Computed values

AuInNiSn [P3m1, #156] / HSE06 hybrid DFT / Debye characteristic temperature from elastic data: 219.9 K
CNTa2Zr2 [P2/m, #10] / r2SCAN+D3(BJ) / Debye characteristic temperature from elastic data: 434.0 K
BiNbO4 [C2/c, #15] / LC-ωPBE / Debye characteristic temperature from elastic data: 354.3 K
BeSnPAs [Cc] / DFT (PBEsol) / Debye characteristic temperature from elastic data: 380.0 K
KAg2 [Imma] / DFT (PBEsol) / Debye characteristic temperature from elastic data: 168.1 K
Cu3GaIn2O6 [C2/m, #12] / DFT (PBEsol) / Debye characteristic temperature from elastic data: 379.9 K
SeSiY2 [P4/mmm, #123] / HSE06 hybrid DFT / Debye characteristic temperature from elastic data: 357.5 K
MgAg2Te2 [P-3m1] / DFT (PBEsol) / Debye characteristic temperature from elastic data: 205.3 K
AuCuLa2Sn2Zn4 [Amm2, #38] / PET-OMAD-S (machine-learned potential) / Debye characteristic temperature from elastic data: 222.6 K
Ca2SnTe3 [Immm] / DFT (PBEsol) / Debye characteristic temperature from elastic data: 228.1 K
In2SSe2 [Imm2] / DFT (PBEsol) / Debye characteristic temperature from elastic data: 176.8 K
COZr2 [R-3m, #166] / DFT (PBEsol) / Debye characteristic temperature from elastic data: 593.7 K
GaP [Cmc2_1, #36] / r2SCAN meta-GGA / Debye characteristic temperature from elastic data: 454.2 K; vs expt.: GaP (zincblende, F-43m): Debye temperature 456 K
Zr2GaS4 [P2/m] / DFT (PBEsol) / Debye characteristic temperature from elastic data: 287.6 K
BrCl5K3Lu [P1, #1] / HISS / Debye characteristic temperature from elastic data: 162.2 K
Si2TiZr [Pmc2_1, #26] / SevenNet-l3i5 (machine-learned potential) / Debye characteristic temperature from elastic data: 512.4 K
Ag2Au2Ba2Ge3Sn [C2, #5] / PET-OMat-S (machine-learned potential) / Debye characteristic temperature from elastic data: 199.4 K
RuPtGa2 [P4/mmm] / HSE06 hybrid DFT / Debye characteristic temperature from elastic data: 344.8 K
Pt2Pd2CoNi3 [C2/m] / PET-OMat-S (machine-learned potential) / Debye characteristic temperature from elastic data: 351.3 K
Al2Se2Te [Immm, #71] / HSE06 hybrid DFT / Debye characteristic temperature from elastic data: 317.6 K
CsKAgSb [P21/m] / DFT (PBEsol) / Debye characteristic temperature from elastic data: 137.0 K
Al2O6W [P-31m, #162] / DFT (PBEsol) / Debye characteristic temperature from elastic data: 799.9 K
GaHfMo [I4mm, #107] / HSE06 hybrid DFT / Debye characteristic temperature from elastic data: 338.2 K
Mg3MoAs4 [Pmn21] / DFT (PBEsol) / Debye characteristic temperature from elastic data: 167.9 K